First-principles data

Task: estimate the HSE06 ΔSCF on r2SCAN geometries result for an O atom (of a hydroxyl; neighbours Ga at 2.01 Å (which has 5 O), In at 2.20 Å (6 O); H at 0.973 Å; 0.97 Å from the defect) at interstitial H (charge -1; as a hydroxyl; nearest metals Ga at 2.4 Å, Ga at 2.6 Å, In at 2.7 Å, Ga at 2.9 Å and In at 2.9 Å) in a-InGaO (In:Ga = 1:2) (remark: a learned potential made the glass; metals trap two of the electrons, and in HSE06 such forms are almost never as stable as charge +1; includes a lasting rearrangement of the glass; without the cell's charged background, about 0.2 eV higher per unit of positive charge).
Answer: core-level O 1s binding-energy shift (relative to its element's mean in the defect-free film) 1.05 eV

Q: What does HSE06 ΔSCF give for an O atom (bonded to 1 H at 0.96 Å, 2 Zn at 2.10 to 2.14 Å and 1 In at 2.28 Å; bonded to the added H; 2.5 Å into the amorphous InGaZn4O7 from the interface) at an O vacancy with added 2 H (charge +4; 1.0 Å into the amorphous InGaZn4O7 from the interface) in a stack of bilayer of a-HfO2 on top of a-InGaZn4O7 (remark: atoms' shifts narrowly missed their lab check; one small model of the interface; includes a wider rearrangement of the stack; the passivant doesn't stay bonded at the defect)?
A: The core-level O 1s binding-energy shift (relative to the same atom without the defect) is 2.81 eV.

Q: What does r2SCAN ΔSCF on HSE06 geometries give for an O atom (bonded to 2 Si at 1.61 to 1.65 Å with an angle of 138°; 3.3 Å from the defect's centre; 0.4 Å into the amorphous SiO2 from the interface) at a Si dangling bond (backed by three Si, a centre of the Pb family) (charge 0; spin moment 1 μB; 1.0 Å into the Si0.75Ge0.25 from the interface) in a stack of SiO2 on Si0.75Ge0.25(110) strained to Si (remark: atoms' shifts narrowly missed their lab check; one small model of the interface; the mean of any spin-split line)?
A: The core-level O 1s binding-energy shift (relative to the mean line inside the amorphous SiO2 without the defect) is -1.01 eV.

Task: estimate the r2SCAN ΔSCF on r2SCAN+rVV10 geometries result for an O atom (in ClMoO2; bonded to Mo, and to Ti of the surface) of the adsorbed product of the step O-H* + MoO2Cl2 → O-MoO2Cl* + HCl on hydroxylated (001) surface of anatase TiO2 with 4.7 terminal OH groups per nm² (coverage 0.78 per nm²) (remark: its lab check passed, but had no case like this; the real surface's full reconstruction is left out; the product may have lower forms).
Answer: core-level O 1s binding-energy shift (relative to the substrate's own line) 0.78 eV and initial-state part of the O 1s shift (relative to the substrate's own line) 0.56 eV

Task: estimate the LAK ΔSCF on r2SCAN geometries result for an O atom (neighbours Ga at 1.87 Å (which has 4 O), Ga at 1.88 Å (5 O), Ga at 1.89 Å (4 O); 2.45 Å from the defect) at an O vacancy (charge 0; the missing O was bonded to 2 Ga and 1 Zn; nearest metals Ga at 1.3 Å, Zn at 1.8 Å, Ga at 2.4 Å, Ga at 2.9 Å and Zn at 3.5 Å) in a-GaZnO (Ga:Zn = 5:1) (remark: not checked against measurements; a learned potential made the glass).
Answer: core-level O 1s binding-energy shift (relative to its element's mean in the defect-free film) 0.33 eV

Task: estimate the PBEsol ΔSCF on r2SCAN geometries result for hydrogen in an interstitial position next to hafnium-site calcium in baddeleyite-type HfO2 (charge -1, atom: O with 1 H at 0.99 Å, 2 Hf at 2.09 to 2.22 Å and 1 Ca at 2.30 Å, 1.0 Å from the defect) (remark: such values missed their lab check).
Answer: core-level O 1s binding-energy shift (relative to the same site in the perfect crystal) 1.24 eV and core-level O 1s binding-energy shift (relative to the mean over O's sites in the perfect crystal) 1.00 eV

Task: estimate the LAK ΔSCF on r2SCAN geometries result for an O atom (of a hydroxyl; neighbours Ga at 1.91 Å (which has 3 O), Zn at 1.98 Å (4 O); H at 0.966 Å; 0.97 Å from the defect) at interstitial H (charge -1; as a hydroxyl; nearest metals Zn at 2.3 Å, Ga at 2.5 Å, Ga at 3.1 Å, Zn at 3.4 Å and Ga at 3.4 Å) in amorphous Ga-Zn oxide (Ga:Zn = 2:1) (remark: a learned potential made the glass; metals trap two of the electrons; without the cell's charged background, about 0.2 eV higher per unit of positive charge).
Answer: core-level O 1s binding-energy shift (relative to its element's mean in the defect-free film) 0.43 eV

Q: What does r2SCAN ΔSCF give for an O atom (neighbours Ga at 1.90 Å (which has 5 O), Ga at 1.98 Å (4 O), In at 2.11 Å (5 O), Zn at 2.20 Å (5 O); 2.47 Å from the defect) at an O vacancy (charge 0; the missing O was bonded to 2 In and 2 Ga; nearest metals Ga at 1.6 Å, In at 1.8 Å, In at 2.5 Å, Ga at 2.8 Å and Zn at 2.9 Å) in a-In–Ga–Zn–O with cation ratio In:Ga:Zn = 2:3:1 (remark: not checked against measurements; a learned potential made the glass)?
A: The core-level O 1s binding-energy shift (relative to its element's mean in the defect-free film) is 0.41 eV.

Q: What does r2SCAN ΔSCF give for an O atom (neighbours Ga at 1.87 Å (which has 4 O), Ga at 1.93 Å (4 O), In at 2.13 Å (6 O); 1.46 Å from the defect) at an O vacancy (charge +2; the missing O was bonded to 1 In and 2 Ga; nearest metals Ga at 1.7 Å, In at 2.4 Å, Ga at 2.9 Å, Ga at 3.0 Å and In at 3.4 Å) in a-In–Ga–Zn–O with cation ratio In:Ga:Zn = 3:2:1 (remark: not checked against measurements; a learned potential made the glass; includes a lasting rearrangement of the glass; without the cell's charged background, about 0.2 eV higher per unit of positive charge)?
A: The core-level O 1s binding-energy shift (relative to its element's mean in the defect-free film) is 0.76 eV.

Q: What does PBEsol ΔSCF on r2SCAN geometries give for sodium in an interstitial position next to silicon-site gallium in low quartz (SiO2) (charge 0, atom: O with 1 Si at 1.59 Å, 1 Ga at 1.85 Å and 1 Na at 2.16 Å, 1.8 Å from the defect) (remark: such values missed their lab check)?
A: The core-level O 1s binding-energy shift (relative to the perfect crystal) is -1.00 eV.

Q: What does HSE06 ΔSCF on r2SCAN geometries give for an O atom (of a hydroxyl; neighbours In at 2.09 Å (which has 4 O), In at 2.35 Å (7 O), In at 2.53 Å (6 O); H at 0.974 Å; 0.97 Å from the defect) at interstitial H (charge -1; as a hydroxyl; nearest metals Ga at 2.3 Å, In at 2.4 Å, In at 2.5 Å, In at 2.7 Å and In at 2.8 Å) in a-InGaO (In:Ga = 2:1) (remark: a learned potential made the glass; it may ionize in a larger cell; metals trap two of the electrons, and in HSE06 such forms are almost never as stable as charge +1; without the cell's charged background, about 0.2 eV higher per unit of positive charge)?
A: The core-level O 1s binding-energy shift (relative to its element's mean in the defect-free film) is 0.82 eV.

Task: estimate the PBEsol ΔSCF on r2SCAN+rVV10 geometries result for an O atom (bonded to C; O-C 1.13 Å) of intact adsorbed Mo(CO)6 on clean β-Si3N4(0001) surface (coverage 0.67 per nm²) (remark: not checked against measurements; the surface is metastable, as it has a lower form; at best metastable, as a reacted form is lower; less sure, as electrons probably drifted into a level that the hole pulls down).
Answer: core-level O 1s binding-energy shift (relative to O bonded to C in gaseous hexacarbonylmolybdenum) -0.07 eV